DFT results

VC (Fm-3m), on the lattice of TiC; DFT (PBEsol); near-Fermi-level density of states (DOS, window half-width ≈ 0.2 eV): 0.657 states/eV per atom; ⟨v_F⟩: 4.177 10⁵ m/s
AgMg3 (P63/mmc); DFT (LDA) (remark: doubtful); near-Fermi-level density of states (DOS, window half-width ≈ 0.2 eV): 0.287 states/eV per atom
ZrGeSi (C2/c), uniaxial strain ∥ [001]: -2.4%; DFT (PBE); near-Fermi-level density of states (DOS, window half-width ≈ 0.2 eV): 0.313 states/eV per atom
B1 CdTe; DFT (PBEsol); near-Fermi-level density of states (DOS, window half-width ≈ 0.2 eV): 0.444 states/eV per atom; ⟨v_F⟩: 5.956 10⁵ m/s